Calculated properties

According to DFT-PBEsol, Be$_2$Zn$_3$S$_3$Te$_2$ in R3m has a formation energy of -0.6 eV per atom.